Simulation summary

Q: What does rev-vdW-DF2 give for the band of the Si-O stretch of OH bonded to Hf and Si (one mode per cell) at the reacting site after the step (O)2HfCl2* + H2O → (O)2HfCl(OH)* + HCl (earlier: HfCl4 binds at O-H and loses Cl as HCl, then the grafted group loses Cl as HCl to another O-H) on amorphous SiO2 with 4.1 OH per nm² (1.5 nm² cell) (remark: not checked against measurements; one small patch, and a learned potential made the glass; the product may have lower forms)?
A: The IR intensity per cell from the dynamic dipole normal to the surface is 31 km/mol.

Task: estimate the r2SCAN+rVV10 result for the band of the scissor of BH2 bonded to two Ge (one mode per cell) at the reacting site after the step BH3(g) → BH2* + H* (at the two atoms of one dimer (bare Ge and bare Ge)) on clean 2×1-reconstructed Si(001) surface (cell area 2.4 nm²) (remark: not checked against measurements; the product may have lower forms).
Answer: IR intensity per cell from the dynamic dipole normal to the surface 9.8 km/mol

Task: estimate the rev-vdW-DF2 result for the band of the Si-N stretch of NH2 bonded to Si (mixed with the motion of the slab's own bonds; rock of NH2 bonded to Si; 7 modes per cell) at the reacting site after the step N-MoF5* + N2H4 → N-MoF4(NHNH2)* + HF (earlier: MoF6 binds at N-H and loses F as HF; one surface proton had also moved) on (0001) surface of β-Si₃N₄ bearing 6.0 NH₂ and 6.0 NH per square nanometer (cell area 1.5 nm²) (remark: not checked against measurements; the product may have lower forms).
Answer: IR intensity per cell from the dynamic dipole normal to the surface 89 km/mol

Q: What does rev-vdW-DF2 give for the band of the Ga-O stretch of OH bonded to Ga (the higher in wavenumber of 2 such; one mode per cell) at the reacting site before the step O-H* + AlMe3 → O-AlMe2* + CH4 on amorphous InGaZnO₄ surface model (OH coverage = 6.9 nm⁻²) (cell area 1.2 nm²) (remark: not checked against measurements; one small patch, and a learned potential made the glass)?
A: The IR intensity per cell from the dynamic dipole normal to the surface is 14 km/mol.

Task: estimate the rev-vdW-DF2 result for the band of the C-H stretch of CH3 bonded to N (the highest in wavenumber of 5 such; one mode per cell) at the reacting site after the step Hf(NMe2)4 → Hf(NMe2)3* + NMe2* on clean Ru(0001) (cell area 1.0 nm²) (remark: not checked against measurements; the product may have lower forms).
Answer: IR intensity per cell from the dynamic dipole normal to the surface 1.0 km/mol

Q: What does GGA-PBEsol give for the band of the C-O stretch of O bonded to C and two Mo (the higher in wavenumber of 2 such; one mode per cell) at the reacting site after the step W(CO)6 → W(CO)5* + CO* on clean Mo(110) (cell area 1.1 nm²) (remark: not checked against measurements; the product may have lower forms)?
A: The IR intensity per cell from the dynamic dipole normal to the surface is 11 km/mol.